tetragonal ordered Mg<sub>0.5</sub>Zn<sub>0.5</sub>Pt in P4/mmm
functional: r2SCAN meta-GGA
D<sub>calc</sub>: 13.46 g/cm3
cohesive energy: 4.41 eV/atom
DOS at the Fermi level: 0.216 per eV per atom

SrAg4As2 in R-3m
functional: HSE06 with spin-orbit coupling
bandgap calculated using HSE06 with SOC: 0.00 eV
E<sub>inv</sub> (HSE06, negative for inverted bands): -0.52 eV
topological bandgap E<sub>g</sub>,topo (HSE06): 0.00 eV

tetragonal CdInTe<sub>2</sub> in I-42m
functional: r2SCAN+rVV10
total magnetic moment per atom: 0.00 μ_B/atom

tetragonal LaMgSiB<sub>3</sub> in I4/mmm
functional: r2SCAN meta-GGA
ΔE vs. competing phases: 30 meV/atom
DOS at the Fermi level: 0.13 per eV per atom

rhombohedral Sr<sub>3</sub>SnI<sub>8</sub> in R-3m
functional: r2SCAN+rVV10
static dielectric constant ε<sub>0</sub>: 15.0

tetragonal BaScHO<sub>2</sub> in P4/mmm
functional: r2SCAN meta-GGA
electronic dielectric permittivity ε<sub>el</sub> (r2SCAN meta-GGA): 4.54

monoclinic Na<sub>2</sub>Al<sub>2</sub>O(BO<sub>3</sub>)<sub>2</sub> in C2
functional: r2SCAN meta-GGA
high-frequency dielectric constant ε<sub>∞</sub>: 2.39
frequency of the lowest-lying optical mode: 37 cm^-1
highest zone-centre phonon wavenumber with the longitudinal-optical (LO) correction: 1421 cm^-1

orthorhombic CsVMoO<sub>6</sub> in Ima2
functional: r2SCAN meta-GGA
D<sub>calc</sub>: 4.69 g/cm3
ΔE vs. competing phases: 8 meV/atom
cohesive energy: 5.47 eV/atom